With one-shot HSE06 on r2SCAN+rVV10 orbitals and geometries, we obtain for a polar o-phase (Pca21) Hf0.5Zr0.5O2 (100) film with 6 layers of metal ions and vacuum on both sides (polar c axis, alternating Hf/Zr planes, 1 × (O → 2 F) per 26 Å² surface cell on each side) (remark: not checked against measurements; the bare film is only metastable) an energy change from the bare film (per O replaced by 2 F, taking up HF and giving off H2O, negative if favorable) of -2.422 eV and a change in ionisation energy from the bare film (from the bulk band edge, mean of both faces) of 0.33 eV.